Compound  Space group  System  Functional  net magnetization [μB per atom]
tetragonal Zr4WMn5  #123  at the lattice parameters of Ti4WMn5  optPBE-vdW  0.06
CuV2O6  P-1  +2% uniaxial strain along [001]  HSE06  0.11